Calculated properties

r²SCAN gives ThTc2Si2 (thorium technetium silicide) in I4/mmm, No. 139 ((001) plane strained biaxially by +1.6%) a volume per atom of 18.0 Å³ per atom.

MACE-MPA-0 (machine-learned potential) gives Si5C3Ge2 in R3m a volume per atom of 14.8 Å³ per atom.

MACE-MPA-0+D3(BJ) (machine-learned potential) gives AgNbS3 (silver niobium sulfide) in R3c, No. 161 (+1.2% axial strain in the [1-100] direction) a volume per atom of 19.6 Å³ per atom.

PBE gives FeNi2 intermetallic in Cmmm, No. 65 a volume per atom of 11.2 Å³ per atom.